compound  symmetry  method  magnitude of the Pu spin magnetic moment with spin-orbit coupling [μB]  net spin magnetic moment including spin–orbit interaction [μB per formula unit]
PuK₂As₂O₆  C2/m  DFT (r2SCAN)  3.37  3.83